Computed values

CaBe2Ge2-type YIr$_{2}$Si$_{2}$; r2SCAN; resistivity times mean free path along worst axis: 44.6 ×10⁻¹⁶ Ω m²
Fe$_{2}$Co$_{5}$ (P$\bar{1}$); r2SCAN; shear modulus: 108 GPa; Young's modulus: 275 GPa; Poisson ratio: 0.27; density: 8.61 g/cm³; hydrostatic bulk modulus: 201 GPa; universal anisotropy index: 0.86
BaPr$_{2}$CuO$_{5}$ (P4/mbm); HSE06 (remark: 4f levels left out); theoretical least direct gap: 3.79 eV
Na2CaUCl8 (P2/m); r2SCAN+U; site moments (U): 1.88 μB
K$_{2}$Ca$_{3}$Si$_{3}$O$_{10}$ (C2/c); r2SCAN; shear modulus: 50.8 GPa; Young's modulus: 126 GPa; Poisson ratio: 0.24; density: 3.10 g/cm³; hydrostatic bulk modulus: 79.3 GPa; universal anisotropy index: 0.42
CoGeSe (P2$_{1}$); r2SCAN; bulk over shear modulus: 1.35; longitudinal sound speed: 5.76 km/s; transverse sound speed: 3.52 km/s; mean sound speed: 3.88 km/s; Debye temperature: 461 K; minimum lattice thermal conductivity: 1.1 W/(m K)
Mg$_{3}$PoSe$_{2}$ (Cc); r2SCAN+rVV10; mean Bader basin volume (Mg): 7.3 Å³; mean Bader basin volume (Po): 59.0 Å³; mean Bader basin volume (Se): 46.9 Å³
BaPd$_{4}$CuSb$_{2}$ (R$\bar{3}$m); r2SCAN; permittivity at 633 nm (ε1): -0.24; permittivity at 633 nm (ε2): 15
Mn2B3 (Cmcm); r2SCAN; mean Bader charge (Mn): 0.88 e; mean Bader charge (B): -0.58 e
Ca$_{4}$MnFe$_{3}$O$_{10}$ (P2$_{1}$/c); r2SCAN+U; net moment: 0.00 μB/atom
La$_{4}$Si$_{2}$O$_{7}$S$_{3}$ (I4$_{1}$/amd); r2SCAN shifted to the HSE06 gap; refractive index at 589 nm (across c): 2.21; refractive index at 589 nm (along c): 2.20
PrSi (Pnma); r2SCAN; states at the Fermi level: 0.65 per eV per atom